rev-vdW-DF2 gives 1T-PdS$_{2}$ a DOS within ~0.4 eV of E$_{F}$ of 0.325 states/eV per atom.

PET-OMat-S (machine-learned potential) gives monoclinic Pt$_{3}$Cu$_{7}$ (space group C2/m) a lowest ω$_{opt}$(Γ) (< 0 if imaginary) of 64.58 cm-1.

DFT-PBEsol predicts that a Hf dopant on a Sc site in orthorhombic Sc$_{2}$Pt$_{5}$Ge (space group Pbam) (1 of 8 replaced) has a DOS within ~0.4 eV of E$_{F}$ of 0.553 states/eV per atom.

r2SCAN+SOC predicts that hexagonal Ti$_{4}$C$_{3}$Ge (space group P6$_{3}$/mmc) has a ΔE$_{f}$ of -1.01 eV atom⁻¹.

r2SCAN+SOC predicts that a Te dopant on a Sb site in orthorhombic In$_{4}$N$_{2}$PSb (space group Amm2) (1 of 4 replaced) (remark: doubtful: it includes the strain energy of another functional's geometry) has an energy of substitution of -0.62 eV.

DFT-r2SCAN predicts that a Lu dopant on a Pt site in half-Heusler TiPtGe (1 of 8 replaced) has an energy of substitution of 1.95 eV.

PBEsol+D3(BJ) gives a neutral Ga vacancy (site 2 of 2) in monoclinic InGa$_{3}$Al$_{2}$N$_{6}$ (space group P2) (24-atom host supercell) a total spin moment per cell of 3 μB and a largest local spin magnetic moment μ$_{spin}$ of 0.254 μB.

r2SCAN+D3(BJ)-ATM predicts that an Ag dopant on a Mg site in cubic Ba$_{2}$MgH$_{6}$ (space group Fm-3m) (1 of 8 replaced) has a calculated largest energy gap near the Fermi level of 1.462 eV and a calculated energy separation between the highest filled and lowest empty states of 0.000 eV.

DFT-HSE06 gives the (10-10) surface of MgCN2 (space group R-3m) (4.7 Å film) a CBM depth below vacuum of 3.41 eV.

WC gives a W dopant on a Ta site in tetragonal TaVO$_{5}$ (space group P4/n) (1 of 4 replaced) a calculated largest energy gap near the Fermi level of 1.679 eV and a calculated energy separation between the highest filled and lowest empty states of 0.000 eV.

vdW-DF2 gives Rb2GeClI3 (space group Immm) a hole conductivity effective mass (directional harmonic mean) of 0.257 mₑ, an isotropic shear modulus μ (Hill approximation) of 5.64 GPa, a modulus of elasticity (Hill average) of 15.07 GPa, a polycrystalline Poisson's ratio ν (Hill average) of 0.337, a longitudinal wave velocity of the polycrystalline aggregate of 2.539 km/s and an aggregate shear-wave velocity V$_{S}$ of 1.259 km/s.

r2SCAN+D3(BJ) gives a Cu dopant on a Ni site in CdI2-type NiO$_{2}$ (1 of 9 replaced) a unit-cell edge length a of 2.785 angstrom, an average nearest-neighbor distance at the 6-coordinate dopant site of 1.911 angstrom and a ΔV$_{atom}$/V$_{atom}$ of -0.549 %.

DFT-r2SCAN gives a neutral Pb vacancy in orthorhombic PbSn$_{2}$Te$_{3}$ (space group Immm) (30-atom host supercell) an average nearest-neighbor outward relaxation at the defect site of -0.029 angstrom and a largest atomic shift in the host crystal of 0.219 angstrom.

DFT-r2SCAN gives a neutral La vacancy in tetragonal La$_{2}$AgCu$_{3}$As$_{4}$ (space group P-4m2) (30-atom host supercell) a DOS within ~0.4 eV of E$_{F}$ of 0.270 states/eV per atom.

DFT-r2SCAN gives a Nb dopant on a Pt site (next to 6 Te) in mitrofanovite Pt$_{3}$Te$_{4}$ (1 of 12 replaced) an energy of substitution of 0.95 eV.

HSE06+D3(BJ) gives a neutral native vanadium interstitial in monoclinic VSnPtS$_{6}$ (space group Cm) (27-atom host supercell) a total spin moment per cell of 8 μB, a largest local spin magnetic moment μ$_{spin}$ of 1.891 μB and a DOS within ~0.4 eV of E$_{F}$ of 0.008 states/eV per atom.

DFT-HSE06 gives a trigonal HfNiAuAl(10-10) slab (space group P-3m1) (t$_{film}$ = 11.0 Å) (remark: doubtful: it includes the strain energy of another functional's geometry) a surface formation energy of 2.25 J/m2.

DFT (LDA) predicts that a monoclinic CaLaO$_{4}$(010) slab (space group Cm) (t$_{film}$ = 8.0 Å) has an electron work function of 4.75 eV.

DFT-r2SCAN predicts that a neutral F vacancy in rhombohedral AgF$_{2}$H (space group R-3m) (supercell size: 32 atoms, reference: pure elements) has a formation enthalpy of 4.23 eV.

DFT-r2SCAN predicts that a neutral B interstitial defect in rhombohedral SrPtAl$_{2}$ (space group R-3m) (supercell size: 32 atoms, reference: pure elements) has a formation enthalpy of 0.61 eV.

r2SCAN+SOC gives a tetragonal Sc$_{2}$Pd$_{2}$Ag(100) slab (space group P4/mbm) (t$_{film}$ = 3.7 Å) (remark: doubtful) a DOS within ~0.2 eV of E$_{F}$ of 0.802 states/eV per atom.

DFT-r2SCAN predicts that a cubic ScNi$_{2}$Ga(110) slab (space group Fm-3m) (t$_{film}$ = 4.2 Å) has a calculated energy band gap of 0.00 eV.

r2SCAN+D4 predicts that the (100) surface of In2STe2 (space group Imm2) (8.7 Å film) has a calculated energy band gap of 1.75 eV.

DFT-r2SCAN predicts that Zn substituting for Mg in MgMnSn (space group P4/nmm) (1 in 8) has a unit-cell edge length a of 4.307 angstrom, a lattice constant c of 6.771 angstrom, an average nearest-neighbor distance at the 9-coordinate dopant site of 2.931 angstrom and a ΔV$_{atom}$/V$_{atom}$ of -1.272 %.

DFT-PBEsol gives a tetragonal CaZrIr$_{2}$(110) slab (space group P4/mmm) (t$_{film}$ = 6.8 Å) an electron work function of 3.86 eV.

TASK predicts that a Ca dopant on a Zr site (8-fold site) in Mn5Si3-type Zr$_{5}$Si$_{3}$ (space group P6$_{3}$/mcm) (Ca doping level: 5%) has a DOS within ~0.4 eV of E$_{F}$ of 0.454 states/eV per atom.

DFT-HSE06 gives a rhombohedral Ba$_{2}$CaBiO$_{6}$(11-20) slab (space group R-3) (t$_{film}$ = 6.1 Å) a DOS within ~0.2 eV of E$_{F}$ of 0.606 states/eV per atom.

HSE12 predicts that a Ti dopant on a Mo site in cubic V$_{3}$Mo (space group Fm-3m) (1 of 8 replaced) has a DOS within ~0.4 eV of E$_{F}$ of 0.941 states/eV per atom.

PET-OMAD-S (machine-learned potential) gives Ti3AgTe6 (space group R-3) a C$_{44}$ of 25.95 GPa, a polycrystalline Poisson's ratio ν (Hill average) of 0.280, a longitudinal wave velocity of the polycrystalline aggregate of 3.223 km/s, an aggregate shear-wave velocity V$_{S}$ of 1.782 km/s and a Debye temperature from elastic constants of 201.7 K.

TM predicts that a Ta dopant on an Y site in tetragonal Y$_{2}$RuNi (space group P4/mmm) (1 of 16 replaced) (remark: doubtful: it includes the strain energy of another functional's geometry) has an energy of substitution of 0.21 eV.

mBJ predicts that a neutral Te vacancy (site 5 of 6) in Cd7STe6 (space group R3m) (42-atom cell) has a calculated largest energy gap near the Fermi level of 1.658 eV and a calculated energy separation between the highest filled and lowest empty states of 1.658 eV.

rVV10 gives a Fe dopant on a Sb site (next to 3 Se and 3 Te) in rhombohedral Sb$_{2}$Se$_{2}$Te (space group R3m) (1 of 14 replaced) an energy of substitution of 1.10 eV.